Simulation summary

Within WC, TaCr2 [Fd-3m] is found to have a density of states within about 0.2 eV of the Fermi level of 0.990 states/eV per atom.
NbW3MoC5 [P3m1] was studied in HSE06, where its density of states within about 0.2 eV of the Fermi level equals 0.207 states/eV per atom.
V₂CSn MAX phase [P6₃/mmc] was studied in PBEsol, where its density of states within about 0.2 eV of the Fermi level equals 0.738 states/eV per atom, its shear modulus (Hill average) equals 83.54 GPa, its Young's modulus (Hill average) equals 211.8 GPa, its elastic constant C11 equals 238.0 GPa, its elastic constant C12 equals 67.44 GPa and its elastic constant C13 equals 127.1 GPa.
Within r2SCAN, Mg₂Pd₂Sn [Immm] (lattice parameters set to Mg₂Pd₂Ga values) is found to have a density of states within about 0.2 eV of the Fermi level of 0.368 states/eV per atom.
Within r2SCAN, Nb4N3 [R-3m] is found to have a density of states within about 0.2 eV of the Fermi level of 0.438 states/eV per atom.
AgGaSi5 [P4/mmm] was studied in HSE06, where its density of states within about 0.2 eV of the Fermi level equals 0.325 states/eV per atom.
Cu₄HgO₅ [I4/m] was studied in BLYP, where its density of states within about 0.2 eV of the Fermi level equals 0.647 states/eV per atom.
NbCu₂ [P6/mmm] (pressurized to 12 GPa) was studied in HSE06, where its density of states within about 0.2 eV of the Fermi level equals 0.185 states/eV per atom and its mean Fermi velocity equals 7.235 10⁵ m/s.
Hf₃MoIr₂ [Cmmm] was studied in r2SCAN, where its density of states within about 0.2 eV of the Fermi level equals 0.391 states/eV per atom.
Within HSE06, MgScIrRh [F-43m] is found to have a density of states within about 0.2 eV of the Fermi level of 0.311 states/eV per atom, a mean Fermi velocity of 9.930 10⁵ m/s, a shear modulus (Hill average) of 78.44 GPa, a Young's modulus (Hill average) of 201.4 GPa, an elastic constant C11 of 252.2 GPa and an elastic constant C12 of 106.6 GPa.
Within BLYP, NbW₂CN₂ [Amm2] is found to have a density of states within about 0.2 eV of the Fermi level of 0.344 states/eV per atom.
Au₅Ag [P-6m2] was studied in mBEEF, where its density of states within about 0.2 eV of the Fermi level equals 0.283 states/eV per atom.